formula & symmetry & functional & single-crystal elastic constant C13 [GPa] & single-crystal elastic constant C33 [GPa] & single-crystal elastic constant C44 [GPa] & Voigt-Reuss-Hill Poisson ratio ν_VRH & polycrystalline longitudinal sound velocity [km/s] & aggregate shear-wave velocity V_S [km/s] \\
\hline
VS & P-6m2 & r2SCAN & 88.89 & 439.6 & 133.1 & 0.207 & 8.166 & 4.964 \\